Calculated properties

HSE06 gives CIPS (CuInP2S6) (Cc) a theoretical direct gap Eg^dir of 2.69 eV and a theoretical energy gap including spin-orbit interaction of 2.65 eV. r²SCAN gives ZrFe4B (P6/mmm) a magnetic moment per atom of 1.33 μ_B/atom. r²SCAN gives MgTiCu₄In₂ (No. 123) a log-log slope of magnetic moment versus volume of 2.36 and an incompressibility K of 107 GPa. r²SCAN predicts that LiCa₂Ge₃ (No. 58) has a real part of the dielectric function at 633 nm of 13 and an ε″(633 nm) of 14.